compound & case & functional & remark & result \\
\hline
dissociation of C$_{2}$H$_{2}$* into CHC* and H* on the Si-terminated HfSi(210) surface (lattice parameters b < c < a) & - & r2SCAN+rVV10//rev-vdW-DF2 & the same calculation in rev-vdW-DF2 missed its lab check; the barrier may be too low, as DFT didn't follow the whole path & activation energy from the adsorbed reactant 1.44 eV; transition-state energy relative to the gas-phase reactant -1.13 eV \\
dissociation of adsorbed Hf(NH$_{3}$)I$_{3}$ into adsorbed Hf(NH$_{3}$)I$_{2}$ and I on the Hf/N-terminated HfN(100) surface & - & r2SCAN+rVV10//rev-vdW-DF2 & the same calculation in rev-vdW-DF2 missed its lab check & activation energy from the adsorbed reactant 0.19 eV \\
reaction Ni(acac)2* → Ni(acac)* + acac* on Al-terminated NiAl(100) & acac: acetylacetonate & rev-vdW-DF2 & this method missed its lab check & activation energy from the adsorbed reactant 0.35 eV; transition-state energy relative to the gas-phase reactant -6.34 eV \\
the reaction CH3CCH* → CH2CCH* + H* on Rh(100) & - & rev-vdW-DF2 & this method missed its lab check & activation energy from the adsorbed reactant 0.55 eV; transition-state energy relative to the gas-phase reactant -2.75 eV \\
dissociation of adsorbed CHCCCH into adsorbed CHCCC and H on the Al/Ru-terminated RuAl(110) surface & - & r2SCAN+rVV10//rev-vdW-DF2 & the same calculation in rev-vdW-DF2 missed its lab check; the slab's lower magnetic state isn't used & activation energy from the adsorbed reactant 0.85 eV; transition-state energy relative to the gas-phase reactant -3.74 eV \\
reaction Ir(Me-amd)(CO)2* → Ir(Me-amd)(CO)* + CO* on Ir(111) precovered with 5.6 NH per nm² & 1.61 nm² cell, Me-amd: N,N'-dimethylacetamidinate & rev-vdW-DF2 & this method missed its lab check on clean surfaces' barriers; the layer has a lower arrangement that the search missed; the saddle has no imaginary mode on a rigid slab; the layer rearranges into a higher form than its reference, and a lower one may exist; the search may have missed a lower arrangement of the layer & activation energy from the adsorbed reactant 0.52 eV; transition-state energy relative to the gas-phase reactant -1.91 eV; ΔΔE_TS (covered − clean, each vs. gas phase) 1.41 eV \\
decomposition of adsorbed SiFI3 to adsorbed SiI3 and adsorbed F on the silicon-terminated (10-11) face of hexagonal MoSi2 & - & optB88-vdW//rev-vdW-DF2 & the same calculation in rev-vdW-DF2 missed its lab check & activation energy from the adsorbed reactant 1.03 eV; transition-state energy relative to the gas-phase reactant 0.21 eV \\
reaction AlCpCl2* → AlCl2* + (Cp)* on Al/Cu-terminated θ-CuAl2(101) & - & RPBE//rev-vdW-DF2 & - & activation energy from the adsorbed reactant 0.55 eV; transition-state energy relative to the gas-phase reactant 0.12 eV \\
the reaction SiH3CH3* → CH3* + SiH3* on Si-terminated NbSi2(10-12) precovered with 16.3 F per nm² & 1.53 nm² cell & rev-vdW-DF2 & this method missed its lab check on clean surfaces' barriers; the surface itself rearranges; it may split as it lands; the layer has a lower arrangement that the search missed; the layer rearranges into a higher form than its reference, and a lower one may exist; may include a further rebuilding of the surface; a lower path, on which other bonds change too, may exist & activation energy from the adsorbed reactant 4.57 eV \\
decomposition of surface-bound SiH$_{2}$Cl$_{2}$ to surface-bound SiHCl$_{2}$ and H on Si-terminated MnP-type RhSi(011) (b < a < c) bearing a Cl precoverage of 8.8 per nm² & surface cell area 1.58 nm² & optB88-vdW//rev-vdW-DF2 & the same calculation in rev-vdW-DF2 missed its lab check on clean surfaces' barriers & activation energy from the adsorbed reactant 0.95 eV; transition-state energy relative to the gas-phase reactant 0.51 eV \\
SiH$_{3}$CH$_{3}$(ads) → CH$_{3}$(ads) + SiH$_{3}$(ads) on iPr-dad-precovered Ni/Si-terminated NiSi(111) (0.6 iPr-dad per nm²) & 1.54 nm² cell, iPr-dad: 1,4-diisopropyl-1,4-diazabutadiene & r2SCAN+rVV10//rev-vdW-DF2 & the same calculation in rev-vdW-DF2 missed its lab check on clean surfaces' barriers; an adsorbed state may be short-lived; a lower path, on which other bonds change too, may exist & activation energy from the adsorbed reactant 1.73 eV \\
SiH$_{2}$I$_{2}$* → SiHI$_{2}$* + H* on the Si-terminated CoSi$_{2}$(111) surface with 3.6 CO/nm² preadsorbed & surface cell area 1.12 nm² & rev-vdW-DF2 & this method missed its lab check on clean surfaces' barriers & activation energy from the adsorbed reactant 0.66 eV; reverse activation barrier from the separately adsorbed products 1.28 eV; transition-state energy relative to the gas-phase reactant 0.07 eV \\